formula  symmetry  theory  volume [Å³/atom]
hexagonal Zr2PtPdGe2  P-6m2  mBEEF  17.1
cubic Nb6SnBi  Pm-3  vdW-DF3-opt1  18.6
monoclinic Mg2Zn2SnGeO8  C2/m  GGA-PBEsol  10.9
tetragonal Ga4AlAs5  I-4  r²SCAN  22.8
rhombohedral VTa2N3  R32  LAK  10.4
cubic LuCu4In  F-43m  r²SCAN  14.9
NiAg3In2  P-3m1  GGA-PBEsol  16.9
ErLuV2O8  I-4  GGA-PBEsol  11.3